Cd3 Se1 Te3 Zn1 (space group #25), antimony-on-cadmium substitution (Sb(Cd)) (next to 1 Se and 3 Te), site fraction 1/12; PBEsol+D3(BJ) (remark: doubtful: it includes the strain energy of another functional's geometry); ΔE_sub: 2.3 eV
Mg2Zn2S3Se (space group R3m), Ga substituting for Zn (next to 4 S), 1 in 8; SevenNet-l3i5 (machine-learned potential); ΔE_sub: 0.6 eV
Ag3NO3Se (space group R3c), P substituting for N, 1 in 4; DFT (r2SCAN); unit cell dimension a: 8.537 Å; unit-cell edge length c: 11.77 Å; average distance from the dopant site to its nearest neighbor: 2.290 Å; relative change in mean atomic volume: 3.679 %
Nb2 Sc1 Si2 (space group #127), neutral niobium vacancy defect (Vac(Nb)), calculated in a cell of 30 atoms; hybrid DFT (HSE06); DOS within ~0.4 eV of EF: 0.429 states/eV per atom
Al1 Mo5 Pt1 Ru1 (space group #25), silver-on-platinum substitution (Ag(Pt)), site fraction 1/4; DFT (LDA); DOS within ~0.4 eV of EF: 0.630 states/eV per atom
Mn2CoPtNi8 (space group P2/m), Al substituting for Ni (site 2 of 5), 6.25% Al; DFT (r2SCAN); unit cell dimension a: 5.104 Å; unit-cell parameter b: 3.561 Å; unit-cell edge length c: 8.080 Å; average nearest-neighbor distance at the 12-coordinate dopant site: 2.571 Å; relative change in mean atomic volume: 0.978 %
LaNi2Ga (space group P63/mmc), (10-10) surface, 10.8 Å film; HSEsol; calculated Eg: 0.0 eV
Ag1 Pd3 Se6 (space group #146), bromine-on-selenium substitution (Br(Se)) (site 1 of 2), site fraction 1/24; DFT (PBEsol) (remark: doubtful); DOS within ~0.4 eV of EF: 0.452 states/eV per atom